DFT results

C9H13ClO4 [P21]; r²SCAN+rVV10; number of electrons in occupied 3p states per Cl atom: 5.2; mean energy of the filled chlorine 3p states measured from the valence band edge: -1.82 eV
monoclinic Rb<sub>6</sub>Si<sub>2</sub>OS<sub>6</sub> [P2<sub>1</sub>/c, no. 14]; r²SCAN+rVV10; number of electrons in occupied 4p states per Rb atom: 6.0; mean energy of the filled rubidium 4p states measured from the valence band edge: -10.13 eV; number of electrons in occupied 3p states per Si atom: 1.9; mean energy of the filled silicon 3p states measured from the valence band edge: -6.06 eV; number of electrons in occupied 2p states per O atom: 5.1; mean energy of the filled oxygen 2p states measured from the valence band edge: -4.36 eV
monoclinic AuCsI<sub>2</sub>Br<sub>2</sub> [P2<sub>1</sub>/c, no. 14]; r²SCAN+rVV10; number of electrons in occupied 5p states per Cs atom: 6.0; mean energy of the filled cesium 5p states measured from the valence band edge: -6.99 eV; number of electrons in occupied 5d states per Au atom: 9.3; mean energy of the filled gold 5d states measured from the valence band edge: -4.02 eV; number of electrons in occupied 5p states per I atom: 5.3; mean energy of the filled iodine 5p states measured from the valence band edge: -1.29 eV
tetragonal Pd<sub>3</sub>IrSc<sub>2</sub>Ge<sub>4</sub> [P-4m2, no. 115]; r2SCAN; number of electrons in occupied 3d states per Sc atom: 1.8; occupied Sc 3d band center relative to the Fermi level: -1.93 eV; number of electrons in occupied 4d states per Pd atom: 9.2; occupied Pd 4d band center relative to the Fermi level: -3.96 eV; number of electrons in occupied 5d states per Ir atom: 8.1; occupied Ir 5d band center relative to the Fermi level: -3.24 eV
orthorhombic Pd<sub>2</sub>Y<sub>5</sub>Te<sub>2</sub> [Cmce, no. 64]; r²SCAN+rVV10; number of electrons in occupied 4d states per Y atom: 2.0; occupied Y 4d band center relative to the Fermi level: -2.24 eV; number of electrons in occupied 4d states per Pd atom: 9.2; occupied Pd 4d band center relative to the Fermi level: -3.54 eV; number of electrons in occupied 5s states per Te atom: 1.7; occupied Te 5s band center relative to the Fermi level: -12.44 eV
tavorite-type basic ferric sulfate; r²SCAN+U; number of electrons in occupied 2p states per O atom: 5.0; mean energy of the filled oxygen 2p states measured from the valence band edge: -3.05 eV
monoclinic Sn<sub>2</sub>Au<sub>8</sub>Ge [C2/m, no. 12]; r2SCAN; number of electrons in occupied 4s states per Ge atom: 1.8; occupied Ge 4s band center relative to the Fermi level: -8.31 eV; number of electrons in occupied 4p states per Ge atom: 2.8; occupied Ge 4p band center relative to the Fermi level: -3.98 eV
orthorhombic RuMgP [Pnma, no. 62]; r2SCAN; number of electrons in occupied 4d states per Ru atom: 7.6; occupied Ru 4d band center relative to the Fermi level: -2.94 eV; number of electrons in occupied 3p states per P atom: 3.8; occupied P 3p band center relative to the Fermi level: -5.08 eV
orthorhombic Cu<sub>3</sub>PtPd<sub>2</sub> [Cmmm, no. 65]; r2SCAN; number of electrons in occupied 4d states per Pd atom: 9.5; occupied Pd 4d band center relative to the Fermi level: -2.56 eV; number of electrons in occupied 5d states per Pt atom: 9.2; occupied Pt 5d band center relative to the Fermi level: -2.92 eV; number of electrons in occupied 3d states per Cu atom: 9.7; occupied Cu 3d band center relative to the Fermi level: -2.16 eV
triclinic SnCs<sub>2</sub>P<sub>4</sub>O<sub>13</sub> [P-1, no. 2]; r2SCAN; number of electrons in occupied 3p states per P atom: 1.1; mean energy of the filled phosphorus 3p states measured from the valence band edge: -5.41 eV; number of electrons in occupied 2p states per O atom: 5.0; mean energy of the filled oxygen 2p states measured from the valence band edge: -2.77 eV
WMoCo2P4 [P-6m2]; r2SCAN; number of electrons in occupied 5d states per W atom: 5.2; occupied W 5d band center relative to the Fermi level: -3.60 eV; number of electrons in occupied 4d states per Mo atom: 5.5; occupied Mo 4d band center relative to the Fermi level: -3.30 eV; number of electrons in occupied 3d states per Co atom: 8.0; occupied Co 3d band center relative to the Fermi level: -2.32 eV
rhombohedral Fe<sub>17</sub>Gd<sub>2</sub>N<sub>3</sub> [R-3m, no. 166]; r2SCAN; number of electrons in occupied 5d states per Gd atom: 2.2; occupied Gd 5d band center relative to the Fermi level: -2.70 eV; number of electrons in occupied 4f states per Gd atom: 7.0; occupied Gd 4f band center relative to the Fermi level: -4.84 eV; number of electrons in occupied 3d states per Fe atom: 6.7; occupied Fe 3d band center relative to the Fermi level: -2.69 eV